Within SevenNet-0 (machine-learned potential), a substitutional Bi impurity at the Tc site in SrTcO<sub>3</sub> (strontium technetium oxide) (C2/m) (1/6 substitution) is found to have a substitution energy of 1.31 eV.

Within optB88-vdW, Se substituting for Al in ZnAl2O4 spinel (Fd-3m) (1 in 16) (remark: doubtful: it includes the strain energy of another functional's geometry) is found to have a substitution energy of 10.23 eV.

Within WC, a substitutional In impurity at the Nb site in strontium aluminum niobate (Fm-3m) (1/4 substitution) (remark: doubtful: it includes the strain energy of another functional's geometry) is found to have a substitution energy of 8.91 eV.

Within PBEsol, a substitutional Nb impurity at the Mo site (site 2 of 4) in ordered W<sub>0.375</sub>Mo<sub>0.625</sub> (P4mm) (1/20 substitution) is found to have a substitution energy of -0.34 eV.

A substitutional Pb impurity at the Mg site in Ba<sub>2</sub>SrMg intermetallic (P4/mmm) (1/8 substitution) was studied in r2SCAN+SOC (remark: doubtful: it includes the strain energy of another functional's geometry), where its substitution energy equals -1.71 eV.

A substitutional Ta impurity at the K site in rhombohedral potassium metaniobate (1/7 substitution) was studied in HSE06 (remark: doubtful: it includes the strain energy of another functional's geometry), where its substitution energy equals 3.36 eV.

Within HSE06, a substitutional Cs impurity at the Sr site in SrAgP (strontium silver phosphide) (P6<sub>3</sub>/mmc) (1/18 substitution) (remark: doubtful) is found to have a substitution energy of 2.56 eV.

Within PET-OMAD-S (machine-learned potential), a substitutional W impurity at the Nb site in PdNb<sub>2</sub>S<sub>6</sub> (palladium niobium sulfide) (C2/m) (1/6 substitution) (remark: doubtful: it includes the strain energy of another functional's geometry) is found to have a substitution energy of 1.27 eV.

Within r²SCAN, a substitutional Zn impurity at the Cu site (site 2 of 2) in CaMg<sub>6</sub>Cu<sub>6</sub> intermetallic (C2/m) (1/12 substitution) is found to have a substitution energy of -0.23 eV.

A substitutional Ba impurity at the Sr site in SrAgSi (strontium silver silicide) (P6<sub>3</sub>/mmc) (1/8 substitution) was studied in r2SCAN+SOC (remark: doubtful: it includes the strain energy of another functional's geometry), where its substitution energy equals 0.14 eV.

Within r²SCAN, Au substituting for Sn in SnAl4O7 (Pmn21) (1 in 4) is found to have a substitution energy of 4.69 eV.

Within PET-OMat-S (machine-learned potential), a substitutional P impurity at the Te site (site 2 of 2) in Y<sub>3</sub>SnTe<sub>2</sub> (yttrium tin telluride) (C2/c) (1/12 substitution) is found to have a substitution energy of -0.38 eV.

Cd substituting for Mg (site 1 of 4) in Mg9In2Al (P4/mmm) (1 in 36) was studied in SOGGA, where its substitution energy equals -0.09 eV.

Sn substituting for Mg in MgAu3Cu (C2/c) (1 in 6) was studied in OFR2 (remark: doubtful: it includes the strain energy of another functional's geometry), where its substitution energy equals 1.24 eV.

A substitutional As impurity at the Sn site in a sheet of TiNiSnS<sub>3</sub> (titanium nickel tin sulfide) (1/6 substitution) was studied in r²SCAN, where its substitution energy equals -0.21 eV.

A substitutional Pt impurity at the Ag site (site 2 of 3) in Ag<sub>5</sub>Cu<sub>4</sub> intermetallic (C2/m) (1/20 substitution) was studied in PBEsol, where its substitution energy equals -0.34 eV.

Within r²SCAN, a substitutional Co impurity at the vanadium site (12-fold site) in LaVOSe<sub>2</sub> (C2/m) (1/6 substitution) is found to have a substitution energy of 2.56 eV.

A substitutional In impurity at the Si site in B20 nickel monosilicide (1/16 substitution) was studied in r²SCAN, where its substitution energy equals 0.84 eV.

A substitutional Nb impurity at the Ta site in TaW<sub>5</sub>Mo<sub>3</sub> intermetallic (P-1) (1/4 substitution) was studied in MACE-MPA-0 (machine-learned potential), where its substitution energy equals 0.14 eV.

Within PET-OMAD-S (machine-learned potential), a substitutional W impurity at the Mo site (site 2 of 2) in Mo<sub>2</sub>Ir<sub>5</sub>Pt intermetallic (Amm2) (1/8 substitution) is found to have a substitution energy of -0.05 eV.

Within r²SCAN, N substituting for O (next to 1 Hf and 1 Zr) in Ba3Hf2ZrO9 (P-3m1) (1 in 18) is found to have a substitution energy of 5.56 eV.

Within PBEsol, a substitutional As impurity at the N site (site 8 of 8) in ordered In<sub>0.5</sub>Ga<sub>0.5</sub>N (Cm) (1/16 substitution) is found to have a substitution energy of 1.88 eV.

A substitutional Ir impurity at the Co site (next to 8 Co) in Co<sub>3</sub>Ga intermetallic (Fm-3m) (1/24 substitution) was studied in GAM (remark: doubtful: it includes the strain energy of another functional's geometry), where its substitution energy equals 0.15 eV.

Ta substituting for W (site 1 of 3) in NbW3Se6Te2 (Pm) (1 in 6) was studied in r2SCAN+rVV10+SOC (remark: doubtful: it includes the strain energy of another functional's geometry), where its substitution energy equals -1.09 eV.